compound & space group & system & theory & remark & result \\
\hline
clean Ge(100)-p(2×2) with buckled dimers & - & Cl atom (in Cl3Si; bonded to Si; one of 6 alike) of the adsorbed product of the step Si2Cl6 → SiCl3* + SiCl3* (SiCl3 = trichlorosilyl), adsorbed at a surface density of 0.78 × 10¹⁴ per cm² & r2SCAN+rVV10 & the product may have lower forms & bond length Cl-Si 2.06 Å; height above the adsorbate-free surface's top heavy atom 1.7 Å \\
beta-gallium(III) oxide & - & Ca$_{\mathrm{Ga}}$–Ga$_{\mathrm{i}}$ complex, charge +1, spin 1/2, on the Ga site with 6 O at a mean 2.00 Å, about C1 symmetry, nucleus: O with 4 Ga at 1.90 to 2.11 Å, 2.92 Å from the atom with the most spin & r2SCAN on HSE06 geometries & this charge is never the stable one; in a test radical the isotropic part was over 25% off the all-electron value & isotropic ¹⁷O hyperfine coupling a -80.4 MHz; axial ¹⁷O hyperfine coupling b (A∥ = a + 2b) -9.76 MHz \\
sapphire (aluminum oxide) & - & Hf$_{\mathrm{Al}}$–Si$_{\mathrm{Al}}$ complex, most stable configuration of each charge state & HSE & not checked against measurements & lowest principal value of the elastic dipole (positive if it expands the crystal) (charge -2, Fermi level at the valence band top) 16.2 eV; middle principal value of the elastic dipole (positive if it expands the crystal) (charge -2, Fermi level at the valence band top) 57.0 eV; highest principal value of the elastic dipole (positive if it expands the crystal) (charge -2, Fermi level at the valence band top) 57.0 eV \\
HfZrO4 & Pc & C on O's site, polar orthorhombic phase, Hf and Zr in alternate (001) planes, charge +3, at a 4-fold site of O, C1 symmetry & PBEsol at r2SCAN's lattice & - & mean distance from C to 2 O neighbours (for the defect's C) 1.388 Å \\
amorphous In-Zn mixed oxide with a molar In-to-Zn ratio of 2:1 & - & O atom (bonded to 4 In; 2.96 Å from the defect) at interstitial H (charge +1; as a hydroxyl; nearest metals In at 2.6 Å, In at 2.7 Å, In at 2.7 Å, Zn at 2.8 Å and In at 2.9 Å) & r²SCAN & not checked against measurements; a learned potential made the glass; includes a lasting rearrangement of the glass; without the cell's charged background, about 0.2 eV higher per unit of positive charge; with the core hole its sign may differ & initial-state O 1s binding-energy shift (relative to its element's mean in the defect-free film) 0.20 eV; initial-state O 1s binding-energy shift (relative to the same atom without the defect) -0.11 eV \\
indium(III) phosphide (InP) & - & Cd$_{\mathrm{In}}$–H$_{\mathrm{i}}$ complex, charge 0, atom: Cd with 1 H at 2.14 Å and 3 P at 2.48 Å, part of the defect & r²SCAN & - & Bader charge of Cd (ground state) 0.57 e \\
wurtzite ZnO(10-10) face after fluorination to 11.9 F atoms per nm² & - & Ti atom (in Cl3Ti; bonded to 3 Cl, and to O and F of the surface) of reacted TiCl4 (split into Cl3Ti (on F, O and Zn) and Cl (on Zn)), adsorbed at a surface density of 0.75 × 10¹⁴ per cm² & r2SCAN ΔSCF on r2SCAN+rVV10 geometries & not checked against measurements; the surface is metastable, as it has a lower form; other products may be lower; less sure, as electrons probably drifted into a level that the hole pulls down; less sure for a transition metal in a compound & core-level Ti 2p3/2 binding-energy shift (relative to Ti bonded to 4 Cl in gaseous TiCl4) -0.06 eV; final-state (screening) part of the Ti 2p3/2 shift (relative to Ti bonded to 4 Cl in gaseous TiCl4) -1.32 eV \\
amorphous In-Ga mixed oxide with a molar In-to-Ga ratio of 3:1 & - & In atom (bonded to 5 O; 2.07 Å from the defect) at an O vacancy (charge +2; the missing O was bonded to 4 In; nearest metals In at 2.1 Å, In at 2.2 Å, In at 2.4 Å, In at 2.6 Å and In at 3.5 Å) & r²SCAN & such values missed their lab check, which had only other elements; a learned potential made the glass; the structure isn't a minimum in HSE06; the sign means little, as η is near 1 & quadrupole coupling C_Q of ¹¹⁵In 316 MHz; field-gradient asymmetry η 0.94 \\
alpha-quartz SiO2 & P3221 & Mg on Si's site next to S on O's site, charge +1, spin 1/2, about C1 symmetry, nucleus: S with 1 O at 1.59 Å and 1 Si at 2.32 Å, part of the defect and with the most spin & DD-PBE0 on HSE06 geometries & this charge is never the stable one; the isotropic part lacks core polarization & isotropic ³³S hyperfine coupling a 68.6 MHz; axial ³³S hyperfine coupling b (A∥ = a + 2b) 81.2 MHz \\
ferroelectric orthorhombic hafnia & - & Sr$_{\mathrm{Hf}}$–H$_{\mathrm{i}}$ complex, charge -1, C1 symmetry, local vibrational mode: the 3rd highest of 3, a bend or wag of H across its bond to O & r²SCAN & the structure may be metastable in r2SCAN; may lie within the host's longitudinal optical band & share of the mode's kinetic energy (on the defect's H) 0.83; share of the mode's kinetic energy (on an O 0.97 Å from the defect's H) 0.03 \\
Pca2_1 Hf$_{0.5}$Zr$_{0.5}$O$_{2}$(111) ferroelectric capacitor with Pt(111) electrodes under short-circuit boundary conditions & - & 6 cation planes thick, ordered alloy, fcc Pt strained to fit the film, abrupt single-domain model, polarization counted from cubic fluorite, with Si in place of all the outermost cations at its top interface & r2SCAN+rVV10 & not checked against measurements; an electrode reconstructed; rough, as the potential in the film isn't linear; such voltages were far off in lab checks, mostly with the wrong sign & built-in voltage (top electron barrier minus bottom, at zero displacement field) 0.58 V \\
magnesia (MgO) & - & Pb$_{\mathrm{Mg}}$, charge state q = 0 & r2SCAN + T-matrix & not checked against measurements & lowest resonant phonon-scattering frequency (sharp or broad, from the scattering phase shifts) 3.0 THz \\
amorphous Ga-Zn oxide (Ga:Zn = 1:5) & - & Zn atom (with a share of the trapped electrons; neighbours O at 2.03, 2.04 and 2.08 Å; nearest metal Ga at 2.48 Å; 2.61 Å from the defect) at interstitial H (charge -1; as a hydroxyl; nearest metals Zn at 2.4 Å, Zn at 2.5 Å, Zn at 2.5 Å, Zn at 2.6 Å and Ga at 2.8 Å) & LAK ΔSCF on r2SCAN geometries & not checked against measurements; a learned potential made the glass; metals trap two of the electrons, and in HSE06 such forms are almost never as stable as charge +1; includes a lasting rearrangement of the glass; without the cell's charged background, about 0.2 eV higher per unit of positive charge & core-level Zn 2p binding-energy shift (relative to its element's mean in the defect-free film) 0.21 eV \\
amorphous In-Zn mixed oxide with a molar In-to-Zn ratio of 1:5 & - & Zn atom (bonded to 4 O; 3.77 Å from the defect) at interstitial H (charge -1; as H on metal; nearest metals Zn at 1.7 Å, Zn at 1.7 Å, Zn at 2.1 Å, Zn at 2.6 Å and In at 3.1 Å) & r²SCAN & such values missed their lab check; a learned potential made the glass; usually not the lowest form at this charge & quadrupole coupling C_Q of ⁶⁷Zn 22.3 MHz; field-gradient asymmetry η 0.54 \\
Ge-doped GaSb (F-43m, 5.5×10²⁰ cm⁻³, 3.12% of Sb sites substituted) & - & non-SOC calculation, ordered array of charge-neutral dopants, undoped r2SCAN+rVV10 cell parameters & LAK on r2SCAN geometries & not checked against measurements & dopant scattering potential for holes (rms matrix element times cell volume, between states 0.52 Å⁻¹ apart and 0.30 eV from the band edge) 31 eV Å³ \\
HF/H$_{3}$PO$_{4}$-driven aqueous cleavage of the Si-O bond in the SiO_xN_y model cluster Si(NH$_{2}$)(OH)$_{2}$-OSiH$_{3}$ & - & microsolvated by 3 additional H2O, c(preassociated etchant) = 1 mol/L, competing associative path, not the lowest path found & LC-ωPBE-D3(BJ)/SMD//B3LYP-D4 & this method missed its lab check & Gibbs energy barrier at 25 °C (largest rise from the reactants or any minimum reached first) 64.2 kJ/mol \\